First-principles data

HSE06+D3(BJ) run on CH2ClI (Pna21), at 4 GPa finished: effective mass of electrons = 1.07 m0
PBEsol+D3 run on wurtzite-kesterite Ag2ZnSiS4, +1.5% axial strain along [001] at fixed cross-section finished: effective mass of electrons = 0.20 m0
TM run on cubic SrO2 (Pa-3) finished: effective mass of electrons = 1.89 m0
r2SCAN meta-GGA run on rhombohedral CaY2ZrO6 (R3), +4.5% shear deformation between [0001] and [11-20] (remark: doubtful) finished: effective mass of electrons = 0.74 m0
GGA-PBEsol run on tetragonal Ta4Os2NiPdSn4 (I-4) finished: effective mass of electrons = 0.65 m0
HSEsol run on rhombohedral Al4As3Sb (R3m), uniaxial strain ∥ [0001]: -1% finished: effective mass of electrons = 0.31 m0
TASK run on rhombohedral AgNbO3 (R-3) finished: effective mass of electrons = 1.67 m0
LMBJ run on Na2ZnSnSe4 (I-42m), at 4 GPa finished: effective mass of electrons = 0.52 m0
GGA-PBEsol run on orthorhombic V2O5 (Pbam) (remark: doubtful: it relaxed to a cell whose proportions differ from the given one's by over 8%) finished: effective mass of electrons = 0.88 m0
r²SCAN-L run on HgO (P3221) finished: effective mass of electrons = 1.84 m0
DFT-LDA run on rhombohedral AgCN (R3m), +1% (11-20) biaxial strain (remark: doubtful: it relaxed to a cell whose proportions differ from the given one's by over 8%) finished: effective mass of electrons = 0.50 m0
r2SCAN meta-GGA run on trirutile-type MgTa2O6, uniaxial strain ∥ [110]: +3% finished: effective mass of electrons = 1.75 m0